formula; space group; system; theory; remark; ionization potential [eV]
3R-MoSSe; -; 2D sheet, 1-layer-thick film; r2SCAN+rVV10; doubtful; 6.21
tetragonal AlIn4P2As3(100); #119; slab thickness = 4.2 Å; r2SCAN+D3(BJ); -; 5.44